First-principles data

B2GP-PLYP-D3(BJ)//ωB97X-D3(BJ) predicts that the gas-phase dissociative electron attachment e⁻ + Si(OH)(OEt)3 → Si(OH)(OEt)2 + OEt⁻ (remark: not checked against measurements) has an E_th (thermochemical, 0 K) of 3.70 eV.
ωB97M-V//ωB97X-D3(BJ) gives the gas-phase ion-pair formation e⁻ + POF → PO⁺ + F⁻ + e⁻ (remark: not checked against measurements) an E_th (thermochemical, 0 K) of 10.64 eV.
PBE0-D3(BJ)//ωB97X-D3(BJ) gives the gas-phase dissociative electron attachment e⁻ + MoCl3(NH2) → MoCl2(NH2)⁻ + Cl (remark: not checked against measurements) an E_th (thermochemical, 0 K) of 1.92 eV.
ωB97M-V//ωB97X-D3(BJ) gives the gas-phase dissociative electron attachment e⁻ + SiMe2(vinyl) → SiMe(vinyl)⁻ + CH3 (remark: not checked against measurements) an E_th (thermochemical, 0 K) of 1.89 eV.
ωB97M-V//ωB97X-D3(BJ) gives the gas-phase dissociative electron attachment e⁻ + Hacac → CH3C(CH)OH⁻ + CH3CO (parent molecule: acetylacetone (enol)) (remark: not checked against measurements) an E_th (thermochemical, 0 K) of 3.53 eV.
r2SCAN-D4//ωB97X-D3(BJ) predicts that the gas-phase dissociative ionization e⁻ + IrCp(CO)(OH2) → IrCp(OH2)⁺ + CO + 2 e⁻ (remark: not checked against measurements) has an E_th (thermochemical, 0 K) of 8.86 eV.
B2GP-PLYP-D3(BJ)//ωB97X-D3(BJ) gives the gas-phase dissociative electron attachment e⁻ + SiCl3(acac) → SiCl2(acac)⁻ (rearranged) + Cl (acac: acetylacetonato) (remark: not checked against measurements) an E_th (thermochemical, 0 K) of 1.75 eV.
ωB97M-V//ωB97X-D3(BJ) predicts that the gas-phase dissociative ionization e⁻ + BMeBr2 → BMeBr + Br⁺ + 2 e⁻ (remark: not checked against measurements) has an E_th (thermochemical, 0 K) of 16.10 eV.
B2GP-PLYP-D3(BJ)//ωB97X-D3(BJ) gives dissociative ionization of gaseous SiF(NCO) by electron impact to give SiF + NCO⁺ + 2 e⁻ (remark: not checked against measurements) an E_th (thermochemical, 0 K) of 16.71 eV.
B2GP-PLYP-D3(BJ)//ωB97X-D3(BJ) predicts that the gas-phase dissociative ionization e⁻ + InMe2(OMe) → InMe2 + OCH3⁺ (rearranged) + 2 e⁻ (remark: not checked against measurements) has an E_th (thermochemical, 0 K) of 10.57 eV.
B2GP-PLYP-D3(BJ)//ωB97X-D3(BJ) gives the gas-phase dissociative electron attachment e⁻ + IrCp(CO)(OH2) → IrCp(CO)⁻ + H2O (remark: not checked against measurements) an E_th (thermochemical, 0 K) of -0.82 eV.
B2GP-PLYP-D3(BJ)//ωB97X-D3(BJ) gives the gas-phase dissociative ionization e⁻ + GaH2(SMe) → GaH(SMe) + H⁺ + 2 e⁻ (remark: not checked against measurements) an E_th (thermochemical, 0 K) of 16.87 eV.